InGaZnO4 in the amorphous state, Zn atom (bonded to 5 O; 3.98 Å from the defect) at an O vacancy (charge 0; the missing O was bonded to 3 In and 1 Ga; nearest metals Ga at 1.4 Å, In at 1.9 Å, In at 2.2 Å, In at 2.6 Å and Ga at 3.4 Å) by r²SCAN (remark: such values missed their lab check; a learned potential made the glass) -> ⁶⁷Zn C_Q 14.1 MHz, asymmetry parameter of the nuclear quadrupole interaction 0.07